Task: estimate the PBEsol on HSE06 geometries result for a silicon-site vacancy complexed with fluorine at an interstitial site in 4H-carborundum [P6_3mc] (4H polytype, charge 0, spin 3/2, on the hexagonal site of Si, about Cs symmetry, nucleus: C with 4 Si at 1.88 to 1.89 Å, 2.87 Å from the atom with the most spin, mean of 2 alike) (remark: a state with opposed spins is lower; not HSE06's ground state).
Answer: ¹³C isotropic hyperfine parameter a_iso 4.51 MHz, b(¹³C) (where A∥ = a + 2b) 1.53 MHz and spin density integrated over the atom's Voronoi cell 0.043 electrons